Simulation summary

When CoCrP2 in Pmn21 is calculated with DFT (r2SCAN), the Fermi-level DOS projected onto Cr 3d orbitals (per eV per Cr atom) is 0.48, the Fermi-level DOS projected onto Co 3d orbitals (per eV per Co atom) is 0.60 and the Fermi-level DOS projected onto P 3p orbitals (per eV per P atom) is 0.11.
When Co2Al in Cmcm is calculated with DFT (r2SCAN), the Fermi-level DOS projected onto Co 3d orbitals (per eV per Co atom) is 0.86 and the Fermi-level DOS projected onto Al 3p orbitals (per eV per Al atom) is 0.20.
When Au5Ag6Sb in Immm is calculated with DFT (r2SCAN), the Fermi-level DOS projected onto Ag 4d orbitals (per eV per Ag atom) is 0.043, the Fermi-level DOS projected onto Au 5d orbitals (per eV per Au atom) is 0.076, the Fermi-level DOS projected onto Sb 5s orbitals (per eV per Sb atom) is 0.055 and the Fermi-level DOS projected onto Sb 5p orbitals (per eV per Sb atom) is 0.55.
When Ag7RbBr12 in Im-3 is calculated with r²SCAN+rVV10, the Fermi-level DOS projected onto Ag 4d orbitals (per eV per Ag atom) is 0.74 and the Fermi-level DOS projected onto Br 4p orbitals (per eV per Br atom) is 0.91.